DFT results

Q: What does r2SCAN ΔSCF give for the vacancy–O complex (VGa–OP) in 3C-GaP (charge -2, atom: Ga with 1 O at 1.99 Å and 3 P at 2.38 to 2.40 Å, 2.0 Å from the defect) (remark: such values missed their lab check, which had only other elements; one k-point can split like atoms by about 0.3 eV; it probably gave Ga-O's shift in GaAs the wrong sign)?
A: The change in gallium 2p binding energy from its perfect-crystal value is -0.05 eV.

Task: estimate the HSE06 ΔSCF result for a Ga atom (bonded to 4 O at 1.92 to 2.09 Å and 1 Zn at 2.56 Å; 1.6 Å from the defect's centre; 5.4 Å into the amorphous InGa3Zn2O8 from the interface) at an O vacancy (charge 0; 6.5 Å into the amorphous InGa3Zn2O8 from the interface) in a stack of amorphous Al2O3 on amorphous InGa3Zn2O8 (remark: atoms' shifts narrowly missed their lab check; one small model of the interface).
Answer: Ga 2p CLS vs. the same atom with the defect absent -0.52 eV

Task: estimate the LAK ΔSCF on r2SCAN geometries result for a Ga atom (neighbours O at 1.81, 1.82 and 1.86 Å; H at 1.67 Å; nearest metal Ga at 3.12 Å; 1.67 Å from the defect) at an O vacancy holding two H (charge 0; as two H on metals; the missing O was bonded to 3 Ga; nearest metals Ga at 1.8 Å, Ga at 2.1 Å, Ga at 2.2 Å, Zn at 3.4 Å and Ga at 3.5 Å) in amorphous oxide of Ga and Zn in the atomic ratio 2:1 (remark: not checked against measurements; a learned potential made the glass).
Answer: Ga 2p core-level shift (CLS) from the mean Ga binding energy in the pristine film 0.42 eV

Task: estimate the r2SCAN ΔSCF result for a Ga atom (neighbours O at 1.87, 1.89, 1.90, 1.91 and 2.34 Å; nearest metal Ga at 2.86 Å) in amorphous oxide of In and Ga in the atomic ratio 1:2 (defect-free quenched configuration #5) (remark: not checked against measurements; a learned potential made the glass).
Answer: Ga 2p core-level shift (CLS) from the mean Ga binding energy in the pristine film 0.13 eV

Task: estimate the PBEsol ΔSCF on HSE06 geometries result for a Ga atom (bonded to 1 H at 1.69 Å and 3 O at 1.79 to 1.85 Å; bonded to the added H; 1.0 Å into the amorphous In3GaZn2O8 from the interface) at an O vacancy with added 2 H (charge +2; 0.4 Å into the amorphous In3GaZn2O8 from the interface) in a stack of a-HfO₂ on a-In₃GaZn₂O₈ (remark: atoms' shifts narrowly missed their lab check; one small model of the interface).
Answer: Ga 2p CLS vs. the same atom with the defect absent 0.85 eV, initial-state contribution to the Ga 2p core-level shift relative to the same atom without the defect 1.12 eV and Ga 2p chemical shift due to final-state effects, relative to the same atom in the defect-free system -0.27 eV

Q: What does r2SCAN ΔSCF give for the nearest metal to an H on metal at an O vacancy holding one H (charge +1) in a-InGaZnO (In:Ga:Zn = 2:1:2) (remark: not checked against measurements; a learned potential made the glass; without the cell's charged background, about 0.2 eV higher per unit of positive charge; some sites include a lasting rearrangement of the glass)?
A: The Ga 2p BE shift vs. the defect-free film's Ga mean (average of 9 Ga sites) is 0.33 eV, the minimum Ga 2p core-level binding-energy shift over 9 Ga sites (relative to the Ga mean in the defect-free film) is 0.14 eV, the Ga 2p core-level shift (CLS) from the mean Ga 2p BE of the defect-free film, maximum across the 9 sites that are Ga is 0.49 eV, the In 3d BE shift vs. the defect-free film's In mean (average of 4 In sites) is 0.09 eV, the minimum In 3d core-level binding-energy shift over 4 In sites (relative to the In mean in the defect-free film) is -0.12 eV and the In 3d core-level shift (CLS) from the mean In 3d BE of the defect-free film, maximum across the 4 sites that are In is 0.32 eV.

Task: estimate the LAK ΔSCF on r2SCAN geometries result for a metal with a share of the trapped electrons at an O vacancy (charge 0) in amorphous InGaZnO4 of low density (5.24 g/cm³) (remark: not checked against measurements; a learned potential made the glass; some sites aren't minima in HSE06; some sites include a lasting rearrangement of the glass).
Answer: Ga 2p BE shift vs. the defect-free film's Ga mean (average of 26 Ga sites) -0.35 eV, minimum Ga 2p core-level binding-energy shift over 26 Ga sites (relative to the Ga mean in the defect-free film) -0.69 eV, Ga 2p core-level shift (CLS) from the mean Ga 2p BE of the defect-free film, maximum across the 26 sites that are Ga 0.14 eV and intersite spread in the chemical shift of the Ga 2p photoelectron binding energy (1σ, restricted to the 26 sites where that atom is Ga) 0.24 eV

Task: estimate the r2SCAN ΔSCF result for a Ga atom (with a share of the trapped electrons; neighbours O at 1.92, 1.97 and 2.11 Å; nearest metal Ga at 2.85 Å; 3.16 Å from the defect) at interstitial H (charge -1; as a hydroxyl; nearest metals Ga at 2.5 Å, Ga at 2.5 Å, Ga at 2.7 Å, Ga at 3.2 Å and Ga at 3.2 Å) in am-Ga₂O₃ (remark: not checked against measurements; a learned potential made the glass; metals trap two of the electrons; without the cell's charged background, about 0.2 eV higher per unit of positive charge).
Answer: Ga 2p core-level shift (CLS) from the mean Ga binding energy in the pristine film -1.08 eV

Q: What does r2SCAN ΔSCF on HSE06 geometries give for a Ga atom (bonded to 4 O at 1.80 to 1.88 Å; bonded to the added O; 2.9 Å into the amorphous InGaZnO4 from the interface) at interstitial O (charge 0; 1.7 Å into the amorphous InGaZnO4 from the interface) in a stack of a-SiO₂ on a-InGaZnO₄ (remark: atoms' shifts narrowly missed their lab check; one small model of the interface)?
A: The Ga 2p CLS vs. the same atom with the defect absent is -0.04 eV.

Task: estimate the HSE06 ΔSCF result for a Ga atom (bonded to 1 H at 1.66 Å and 3 N at 1.92 to 1.94 Å; bonded to the added H; 0.9 Å into the GaN from the interface at the Ga face (0001) of GaN) at an O vacancy with added 2 H (charge +2; 0.9 Å into the amorphous Al2O3 from the interface at the Ga face (0001) of GaN) in a stack of Al₂O₃-on-GaN heterostructure with (0001) substrate orientation (remark: atoms' shifts narrowly missed their lab check; one small model of the interface; the glass has partly ordered).
Answer: Ga 2p binding energy shift referenced to the average in the interior of defect-free GaN 0.83 eV

Task: estimate the LAK ΔSCF on r2SCAN geometries result for a Ga atom (neighbours O at 1.85, 1.92, 1.96, 1.99 and 2.00 Å; nearest metal Zn at 2.85 Å) in amorphous In-Ga-Zn oxide (In:Ga:Zn = 2:1:3) (defect-free, quenched sample 6) (remark: not checked against measurements; a learned potential made the glass).
Answer: Ga 2p core-level shift (CLS) from the mean Ga binding energy in the pristine film -0.30 eV

Q: What does HSE06 ΔSCF on r2SCAN geometries give for the vacancy–Ga complex (VAl–GaAl) in wurtzite AlN (space group #186) (charge -3, atom: Ga with 4 N at 1.85 to 2.00 Å, part of the defect) (remark: such values missed their lab check, which had only other elements)?
A: The Ga 2p BE shift referenced to the gallium-on-aluminum defect with charge 0 is -1.69 eV.

Task: estimate the LAK ΔSCF on r2SCAN geometries result for a Ga atom (neighbours O at 1.89, 1.96, 2.10, 2.17 and 2.27 Å; H at 1.63 Å; nearest metal Ga at 2.97 Å; 1.63 Å from the defect) at interstitial H (charge -1; as H on metal; nearest metals Ga at 1.6 Å, Zn at 2.2 Å, Ga at 2.5 Å, Zn at 2.9 Å and Zn at 3.0 Å) in amorphous oxide of Ga and Zn in the atomic ratio 1:1 (remark: not checked against measurements; a learned potential made the glass; usually not the lowest form at this charge; without the cell's charged background, about 0.2 eV higher per unit of positive charge).
Answer: Ga 2p core-level shift (CLS) from the mean Ga binding energy in the pristine film -0.21 eV

Q: What does r2SCAN ΔSCF on HSE06 geometries give for a Ga atom (bonded to 3 O at 1.85 to 1.92 Å and 1 In at 2.77 Å; 1.5 Å from the defect's centre; 6.8 Å into the amorphous InGaZnO4 from the interface) at an O vacancy (charge 0; 6.3 Å into the amorphous InGaZnO4 from the interface) in a stack of a-HfO₂ on a-InGaZnO₄ (remark: atoms' shifts narrowly missed their lab check; one small model of the interface; includes a wider rearrangement of the stack)?
A: The Ga 2p CLS vs. the same atom with the defect absent is -0.39 eV.

Task: estimate the HSE06 ΔSCF on r2SCAN geometries result for As on Ga's site next to C on As's site in zinc-blende GaAs (space group F-43m) (charge +1, atom: Ga with 1 C at 2.12 Å and 3 As at 2.50 to 2.52 Å, 2.1 Å from the defect) (remark: such values missed their lab check, which had only other elements; one k-point can split like atoms by about 0.3 eV).
Answer: change in gallium 2p binding energy from its perfect-crystal value 0.27 eV

Q: What does r2SCAN ΔSCF give for a Ga atom (neighbours O at 1.82, 1.83, 1.83 and 1.84 Å; nearest metal Ga at 2.83 Å; 2.02 Å from the defect) at an O vacancy (charge +2; the missing O was bonded to 3 Ga; nearest metals Ga at 2.0 Å, Ga at 2.0 Å, Ga at 2.3 Å, Ga at 2.8 Å and Ga at 3.0 Å) in amorphous oxide of In and Ga in the atomic ratio 1:5 (remark: not checked against measurements; a learned potential made the glass; without the cell's charged background, about 0.2 eV higher per unit of positive charge)?
A: The Ga 2p core-level shift (CLS) from the mean Ga binding energy in the pristine film is 0.37 eV.

Task: estimate the r2SCAN ΔSCF result for a Ga atom (with a share of the trapped electrons; neighbours O at 1.89, 1.91, 2.06 and 2.08 Å; nearest metal In at 2.75 Å; 1.75 Å from the defect) at an O vacancy (charge 0; the missing O was bonded to 1 In and 2 Ga; nearest metals In at 1.5 Å, Ga at 1.8 Å, Ga at 2.5 Å, Ga at 3.0 Å and Ga at 3.6 Å) in amorphous oxide of In and Ga in the atomic ratio 1:1 (remark: not checked against measurements; a learned potential made the glass).
Answer: Ga 2p core-level shift (CLS) from the mean Ga binding energy in the pristine film -0.32 eV

Q: What does LAK ΔSCF on r2SCAN geometries give for a Ga atom (neighbours O at 1.82, 1.85, 1.88 and 1.89 Å; nearest metal Ga at 2.79 Å) in amorphous In-Ga-Zn oxide (In:Ga:Zn = 2:3:1) (defect-free, quenched sample 7) (remark: not checked against measurements; a learned potential made the glass)?
A: The Ga 2p core-level shift (CLS) from the mean Ga binding energy in the pristine film is -0.46 eV.

Task: estimate the LAK ΔSCF on r2SCAN geometries result for a Ga atom (with a share of the trapped electrons; neighbours O at 1.91, 1.94 and 1.95 Å; nearest metal In at 2.72 Å; 3.99 Å from the defect) at an O vacancy holding one H (charge -1; as H on metal; the missing O was bonded to 2 In and 1 Ga; nearest metals Ga at 1.9 Å, In at 2.1 Å, In at 2.3 Å, In at 3.2 Å and Ga at 3.3 Å) in amorphous oxide of In and Ga in the atomic ratio 2:1 (remark: not checked against measurements; a learned potential made the glass; metals trap two of the electrons, and in HSE06 such forms are almost never as stable as charge +1; without the cell's charged background, about 0.2 eV higher per unit of positive charge).
Answer: Ga 2p core-level shift (CLS) from the mean Ga binding energy in the pristine film -0.38 eV

Task: estimate the LAK ΔSCF on r2SCAN geometries result for the nearest metal to an H on metal at an O vacancy holding one H (charge -1; with two electrons trapped on metals) in amorphous In-Ga-Zn oxide (In:Ga:Zn = 3:1:1) (remark: not checked against measurements; a learned potential made the glass; without the cell's charged background, about 0.2 eV higher per unit of positive charge; most sites may ionize in a larger cell; some sites include a lasting rearrangement of the glass; most sites are probably less stable than at charge +1).
Answer: Ga 2p BE shift vs. the defect-free film's Ga mean (average of 5 Ga sites) -0.24 eV, minimum Ga 2p core-level binding-energy shift over 5 Ga sites (relative to the Ga mean in the defect-free film) -0.62 eV, Ga 2p core-level shift (CLS) from the mean Ga 2p BE of the defect-free film, maximum across the 5 sites that are Ga 0.05 eV, In 3d BE shift vs. the defect-free film's In mean (average of 11 In sites) -0.03 eV, minimum In 3d core-level binding-energy shift over 11 In sites (relative to the In mean in the defect-free film) -0.33 eV and In 3d core-level shift (CLS) from the mean In 3d BE of the defect-free film, maximum across the 11 sites that are In 0.32 eV

Q: What does HSE06 ΔSCF on r2SCAN geometries give for a Ga atom (neighbours O at 1.83, 1.89 and 1.94 Å; H at 1.52 Å; nearest metal Ga at 3.11 Å; 1.52 Å from the defect) at an O vacancy holding one H (charge -1; as H on metal; the missing O was bonded to 1 In and 2 Ga; nearest metals In at 1.7 Å, Ga at 1.9 Å, Ga at 1.9 Å, Ga at 3.2 Å and Ga at 3.6 Å) in a-InGaZnO (In:Ga:Zn = 1:4:1) (remark: not checked against measurements; a learned potential made the glass; metals trap two of the electrons, and in HSE06 such forms are almost never as stable as charge +1; without the cell's charged background, about 0.2 eV higher per unit of positive charge)?
A: The Ga 2p core-level shift (CLS) from the mean Ga binding energy in the pristine film is -0.42 eV.

Q: What does HSE06 ΔSCF on r2SCAN geometries give for a Ga atom (neighbours O at 1.82, 1.86 and 1.90 Å; H at 1.58 Å; nearest metal Ga at 2.96 Å; 1.58 Å from the defect) at an O vacancy holding one H (charge +1; as H on metal; the missing O was bonded to 1 Ga and 2 Zn; nearest metals Ga at 1.7 Å, Zn at 2.0 Å, Zn at 2.1 Å, Ga at 3.0 Å and Zn at 3.4 Å) in amorphous oxide of Ga and Zn in the atomic ratio 1:2 (remark: not checked against measurements; a learned potential made the glass; without the cell's charged background, about 0.2 eV higher per unit of positive charge)?
A: The Ga 2p core-level shift (CLS) from the mean Ga binding energy in the pristine film is 0.44 eV.

Q: What does r2SCAN ΔSCF give for a Ga atom (with a share of the trapped electrons; neighbours O at 1.84, 1.85 and 2.04 Å; nearest metal In at 2.71 Å; 2.52 Å from the defect) at interstitial H (charge -1; as a hydroxyl; nearest metals Ga at 2.4 Å, Ga at 2.5 Å, In at 3.1 Å, Ga at 3.3 Å and Ga at 3.3 Å) in a-InGaZnO (In:Ga:Zn = 1:2:1) (remark: not checked against measurements; a learned potential made the glass; metals trap two of the electrons, and in HSE06 such forms are almost never as stable as charge +1; includes a lasting rearrangement of the glass; without the cell's charged background, about 0.2 eV higher per unit of positive charge)?
A: The Ga 2p core-level shift (CLS) from the mean Ga binding energy in the pristine film is -0.47 eV.

Task: estimate the r2SCAN ΔSCF result for a Ga atom (neighbours O at 1.84, 1.92, 2.00 and 2.02 Å; H at 1.75 Å; nearest metal In at 3.04 Å; 1.75 Å from the defect) at an O vacancy holding one H (charge +1; as H on metal; the missing O was bonded to 2 In and 1 Ga; nearest metals Ga at 1.8 Å, In at 2.2 Å, In at 2.3 Å, In at 3.6 Å and Ga at 3.7 Å) in a-InGaZnO (In:Ga:Zn = 3:2:1) (remark: not checked against measurements; a learned potential made the glass; without the cell's charged background, about 0.2 eV higher per unit of positive charge).
Answer: Ga 2p core-level shift (CLS) from the mean Ga binding energy in the pristine film -0.07 eV